## Al<sub>2</sub>AsPO<sub>8</sub> [No. 16]
PBE+D3(BJ) results
mean electron mass: 0.67 m_e

## SnSiC2 [P3m1], -2.4% biaxial strain in the (0001) plane
DFT-PBE results
mean electron mass: 0.49 m_e

## ordered Mg<sub>0.25</sub>Zn<sub>0.75</sub>O [No. 25], biaxially strained by +0.75% in the (001) plane
DFT-PBE results
mean electron mass: 0.20 m_e

## TiSiO<sub>4</sub> [No. 31], same cell size and shape as SnSiO<sub>4</sub>
DFT-r2SCAN results
mean electron mass: 1.68 m_e

## SbB<sub>3</sub>O<sub>6</sub> [No. 5]
DFT-PBEsol results
mean electron mass: 0.87 m_e

## zinc indium sulfide (ZnIn<sub>2</sub>S<sub>4</sub>) [No. 40]
DFT-r2SCAN results
mean electron mass: 0.22 m_e

## indium gallium aluminum phosphide (In<sub>2</sub>GaAl<sub>3</sub>P<sub>6</sub>) [No. 8]
DFT-PBEsol results
remark: doubtful
mean electron mass: 0.34 m_e

## ZnCdGe<sub>4</sub>O<sub>10</sub> [No. 38], biaxially strained by -0.8% in the (001) plane
DFT-r2SCAN results
mean electron mass: 0.24 m_e

## lead titanium tin oxide (Pb<sub>2</sub>TiSnO<sub>6</sub>) [No. 123]
DFT-PBE results
remark: doubtful
mean electron mass: 0.76 m_e

## WMo3S3Se5 [P3m1]
DFT (LDA) results
remark: doubtful: the gap is so narrow that the bands may be inverted
mean electron mass: 0.61 m_e

## ZrHf<sub>2</sub>S<sub>5</sub>Se [No. 156]
PBE+D3(BJ) results
mean electron mass: 0.62 m_e

## HgBaGeSe<sub>4</sub> [No. 40], under +1.8% shear between [001] and [010]
LAK results
mean electron mass: 0.47 m_e

## lanthanum titanium tantalum oxide (LaTiTaO<sub>6</sub>) [No. 33]
DFT-PBE results
remark: doubtful
mean electron mass: 2.32 m_e

## sodium iodide (NaI) [No. 225]
RPBE results
mean electron mass: 0.31 m_e

## ordered AlP<sub>0.75</sub>As<sub>0.25</sub> [No. 160], under +6.75% shear between [1-100] and [0001]
DFT-PBE results
mean electron mass: 0.34 m_e

## ordered Zr<sub>0.25</sub>Ti<sub>0.75</sub>O<sub>2</sub> [No. 21], biaxially strained by -1.2% in the (100) plane
DFT-PBEsol results
mean electron mass: 0.62 m_e